DFT results

Task: estimate the DFT (r2SCAN) result for V₄Mn₂Fe₃ (P3̄m1).
Answer: Mn local moment 2.79 Bohr magnetons

Q: What does r2SCAN+U give for BiFeO(AsO₄) (P1̄)?
A: The energy above the convex hull is 12 meV atom⁻¹, the calculated density is 6.43 g/cm^3 and the heat of formation with spin-orbit effects included is -1.484 eV atom⁻¹.

Task: estimate the hybrid DFT (HSE06) result for UOSe (P4/nmm).
Answer: calculated direct gap E_g^dir 0.71 eV

Task: estimate the DFT (r2SCAN) result for MgZnS2 (R3m).
Answer: volume 21 A^3/atom